DFT results

Li4Na2HgPb (P4/mmm), neutral Hg vacancy, 32-atom cell / DFT-r2SCAN / mean density of states in a window of roughly ±0.4 eV centred on E$_{F}$ 0.372 states/eV per atom
ordered HfS$_{0.5}$Se$_{0.5}$Te (P3m1, no. 156), neutral vacant sulfur site, 24-atom simulation cell / vdW-DF / mean density of states in a window of roughly ±0.4 eV centred on E$_{F}$ 0.343 states/eV per atom
IrRh$_{2}$Sn (I4/mmm, no. 139), ruthenium-for-iridium substitution, 1 out of 8 / DFT-PBEsol (remark: doubtful) / mean density of states in a window of roughly ±0.4 eV centred on E$_{F}$ 0.968 states/eV per atom
Fe$_{3}$CoPt$_{5}$Ni$_{3}$ (P2/m, no. 10), aluminum-for-iron substitution (next to 2 Co, 4 Ni and 6 Pt), doped with 16.7% aluminum / vdW-DF-cx / mean density of states in a window of roughly ±0.4 eV centred on E$_{F}$ 0.882 states/eV per atom / DOS spin polarization near E$_{F}$ -40.93 % / total spin magnetic moment of the cell 26.02 μ_B / maximum local spin moment 3.116 μ_B
3R-CaSi$_{2}$ (R$\bar{3}$m, no. 166), antimony-for-silicon substitution, 12.5% Sb doping, -1.2% biaxial strain in the (0001) plane / DFT-r2SCAN / mean density of states in a window of roughly ±0.4 eV centred on E$_{F}$ 0.302 states/eV per atom
HfZrAuGa3 (R3m), Zn substituting for Ga, 1 in 12 / DFT-PBE / mean density of states in a window of roughly ±0.4 eV centred on E$_{F}$ 0.620 states/eV per atom
TaW$_{2}$Mo$_{2}$N$_{5}$ (P$\bar{6}$m2, no. 187), carbon-for-nitrogen substitution (next to 6 W), doped with 5% carbon / DFT-PBE / mean density of states in a window of roughly ±0.4 eV centred on E$_{F}$ 0.486 states/eV per atom
ScZnSi (P$\bar{6}$m2, no. 187), neutral native zinc interstitial, 36-atom simulation cell / DFT-PBE / mean density of states in a window of roughly ±0.4 eV centred on E$_{F}$ 0.436 states/eV per atom